Simulation summary

Within PET-OMat-S (machine-learned potential), Ru3Co4Ag [P1] is found to have a volume of 13 Å³ per atom.

Within HSE, a silicon atom occupying a germanium lattice site in barium nickel germanide BaNi2Ge [P6_3/mmc] (1 in 8) is found to have a substitution energy of -0.2 eV.

A copper atom occupying a beryllium lattice site (site 1 of 2) in Be2SnSiP4 [I-4] (1 in 10) was studied in r²SCAN, where its lattice constant a equals 5.262 Å, its lattice constant c equals 10.60 Å, its mean distance from the doped site to its 4 nearest neighbours equals 2.252 Å and its change in volume per atom equals 0.599 %.

Al2B3P4As [R3m] was studied in MACE-MPA-0 (machine-learned potential) (remark: without LO-TO splitting), where its top optical phonon equals 608 cm⁻¹.

Ga2BN2P (100) [Imm2] (4.8 Å film) was studied in HSE, where its calculated smallest direct gap equals 1.706 eV.

Within GGA-PBEsol, an aluminum atom occupying a titanium lattice site in anti-CdI2-type Ti2O (1 in 18) is found to have a substitution energy of 0.9 eV.

Within SevenNet-0 (machine-learned potential), a chromium atom occupying a platinum lattice site in fluorite-type PtSn2 [Fm-3m] (1 in 8) is found to have a substitution energy of 1.6 eV.

A neutral platinum vacancy defect (site 2 of 4) in magnesium platinum antimonide Mg2Pt9Sb [P4/mmm] (24-atom cell, from the pure elements) was studied in optB86b-vdW (remark: doubtful: it includes the strain energy of another functional's geometry), where its defect formation energy equals 1.6 eV.

Within HSE12, neutral antisite lanthanum on the calcium sublattice in CaLaCo4 intermetallic [F-43m] (24-atom cell) (remark: doubtful: the run may have ended in a false, metastable or unconverged electronic or spin state) is found to have a density of states within about 0.4 eV of the Fermi level of 0.471 states/eV per atom, a spin polarisation near the Fermi level of -50.14 %, a net spin moment of the cell of 18.55 μB and a largest spin moment on one atom of 1.873 μB.

Within r²SCAN, a neutral O vacancy (next to 2 O, 1 Ru and 2 W) in RuWO5 [Pmma] (28-atom cell) is found to have a density of states within about 0.4 eV of the Fermi level of 0.239 states/eV per atom.

Within r²SCAN, Ir5Rh3 intermetallic [P4/mmm] is found to have a density of states within about 0.4 eV of the Fermi level of 1.059 states/eV per atom.

Pd2AuBi4 intermetallic [R-3m] was studied in mBEEF (remark: doubtful: it includes the strain energy of another functional's geometry), where its energy of formation equals -0.3 eV per atom.